DFT (r2SCAN) run on monoclinic Pd₂PtAu₆ (C2/m) finished: shortest Au–Au bond length = 2.75 Å, first-neighbor distance r(Pd–Au) = 2.77 Å, first-neighbor distance r(Pt–Au) = 2.81 Å
DFT (r2SCAN) run on orthorhombic Y₃Sc₄Pt₄ (Immm) finished: first-neighbor distance r(Sc–Pt) = 2.66 Å, first-neighbor distance r(Y–Pt) = 3.05 Å